Formula; Symmetry; Case; Method; Remark; Result
BaAgPdZn2; F222, #22; -; DFT (PBEsol); -; "N(E) within ~0.4 eV of EF 0.453 states/eV per atom; Voigt–Reuss–Hill shear modulus 13.30 GPa; isotropic Young's modulus in the Voigt–Reuss–Hill (VRH) scheme 37.19 GPa; Poisson's ratio (Voigt–Reuss–Hill average) 0.399; longitudinal sound speed in the polycrystalline material 3.232 km/s; transverse sound velocity vt of the polycrystalline aggregate 1.327 km/s"
Ag5Pb2O6; P-31m; As substituting for Pb, 25% As; DFT-LDA; -; N(E) within ~0.4 eV of EF 0.086 states/eV per atom
YCo3; C2/m, #12; neutral N in an interstitial position (N_i), supercell of 36 atoms; r2SCAN meta-GGA; -; "N(E) within ~0.4 eV of EF 0.851 states/eV per atom; spin polarisation near the Fermi level -52.48 %; total spin moment per cell 36.8 μ_B; maximum local spin moment 1.874 μ_B"
TaWV2S8; P3m1, #156; neutral vacancy on the S sublattice (v_S) (site 4 of 8), supercell of 36 atoms; r2SCAN+D3(BJ); -; "N(E) within ~0.4 eV of EF 0.318 states/eV per atom; spin polarisation near the Fermi level -20.65 %; total spin moment per cell 5.825 μ_B; maximum local spin moment 0.992 μ_B"
Y2Pd3RhGe4; C222, #21; Pd-site Co (Co_Pd) (4-fold site), 1 out of 9; r2SCAN meta-GGA; -; N(E) within ~0.4 eV of EF 0.472 states/eV per atom
La5As4Sb; Immm, #71; As-site Te (Te_As) (site 1 of 2), 1 out of 12; DFT (PBEsol); doubtful: it relaxed to a cell whose proportions differ from the given one's by over 8%; N(E) within ~0.4 eV of EF 0.170 states/eV per atom
CaMg4Au2; P42/mnm, #136; -; r2SCAN meta-GGA; -; N(E) within ~0.4 eV of EF 0.393 states/eV per atom
Mg2HfPd9; P4/mmm; neutral Pd-on-Mg antisite, 48-atom cell; DFT (PBEsol); -; N(E) within ~0.4 eV of EF 0.796 states/eV per atom
LaNiBi; P63/mmc, #194; Bi-site Sb (Sb_Bi), 1 out of 12; HSEsol; -; N(E) within ~0.4 eV of EF 0.335 states/eV per atom
KLi2NiO2; I4/mmm; -; DFT (PBEsol); doubtful: the average over energy may be far from the value at the Fermi level itself, and can even change the other way; N(E) within ~0.4 eV of EF 0.438 states/eV per atom
Cd5HgO6; C2/m, #12; Cd-site Ga (Ga_Cd) (site 2 of 3), 1 out of 15; r2SCAN meta-GGA; -; N(E) within ~0.4 eV of EF 0.038 states/eV per atom
HfZr4TiN6; P3m1; -; r2SCAN meta-GGA; -; N(E) within ~0.4 eV of EF 0.346 states/eV per atom
GeSi2C2Sn; Pmm2, #25; -; DFT-LDA; -; N(E) within ~0.4 eV of EF 0.168 states/eV per atom
Ti2AlC; R-3m; neutral N interstitial, 28-atom cell; r2SCAN+rVV10; -; N(E) within ~0.4 eV of EF 0.424 states/eV per atom
Ca2MgGa3Al4; P-4m2, #115; -; DFT-LDA; -; N(E) within ~0.4 eV of EF 0.305 states/eV per atom
Y2Pt4NiGa3; C222, #21; -; TASK; -; N(E) within ~0.4 eV of EF 0.468 states/eV per atom